Compound & Space group & Case & Theory & Remark & Energy of substitution [eV] \\
\hline
MgHfPt$_2$Bi$_2$ & Fdd2 & $\mathrm{Zr_{Hf}}$, 1 in 4 & DFT (r2SCAN) & - & -0.3 \\
Mo$_3$Pd$_2$N & P4$_1$32 & $\mathrm{S_{N}}$, 1 in 4 & optB88-vdW & doubtful: it includes the strain energy of another functional's geometry & 1.2 \\
MgSiO$_3$ post-perovskite & - & $\mathrm{Pb_{Si}}$, 1 in 6 & hybrid DFT (HSE06) & doubtful: it includes the strain energy of another functional's geometry & 8.0 \\
ZrNiCuAl & F$\bar{4}$3m & $\mathrm{Ag_{Cu}}$, 1 in 8 & hybrid DFT (HSE06) & doubtful: it includes the strain energy of another functional's geometry & 0.8 \\
AcAuAsH & P3m1 & Ni substituting for Au, 1 in 8 & DFT (PBEsol) & doubtful & -0.6 \\
2H-AlN & - & $\mathrm{Li_{Al}}$, 1 in 36 & N12 & doubtful: it includes the strain energy of another functional's geometry & 5.7 \\
Hg2Zn2SeTe3 & Pm & P substituting for Se (site 1 of 2), 1 in 4 & DFT (PBEsol) & - & 1.0 \\
Ti4Ir7Si6 & Im-3m & Nb substituting for Ti, 1 in 8 & DFT (PBEsol) & - & 1.2 \\
ordered Ga$_{0.875}$Al$_{0.125}$P$_{0.375}$As$_{0.625}$ & Cm & $\mathrm{Te_{As}}$ (site 4 of 5), 1 in 10 & MACE-MPA-0 (machine-learned potential) & - & 0.3 \\
BaLa$_2$ZnO$_5$ & I4/mcm & $\mathrm{Pb_{Ba}}$, 1 in 4 & DFT (PBEsol) & - & 4.1 \\
Cd$_3$Zn$_4$O$_7$ & Cm & $\mathrm{Ga_{Zn}}$ (site 1 of 4), 1 in 12 & DFT (r2SCAN) & - & -0.7 \\
Sr$_2$Pt$_3$ZnGe$_4$ & C222 & $\mathrm{Sn_{Ge}}$ (site 3 of 3), 1 in 12 & BEEF-vdW & doubtful: it includes the strain energy of another functional's geometry & -0.1 \\
ordered W$_{0.25}$Mo$_{0.75}$S$_{1.75}$Te$_{0.25}$ & Pm & $\mathrm{Bi_{Mo}}$ (site 2 of 3), 1 in 12 & DFT (PBEsol) & doubtful: it includes the strain energy of another functional's geometry & 6.2 \\
Sb2S2Te & R3m & Ge substituting for Sb (next to 3 S and 3 Te), 1 in 14 & HSE06+D3(BJ) & doubtful: it includes the strain energy of another functional's geometry & 0.4 \\
ordered MgSe$_{0.25}$Te$_{0.75}$ & R3m & $\mathrm{Bi_{Se}}$, 1 in 4 & hybrid DFT (HSE06) & doubtful: it includes the strain energy of another functional's geometry & 3.3 \\
ordered In$_{0.75}$Ga$_{0.25}$As & Pmm2 & $\mathrm{Pb_{In}}$ (site 2 of 2), 1 in 12 & PET-OMAD-S (machine-learned potential) & - & 1.0 \\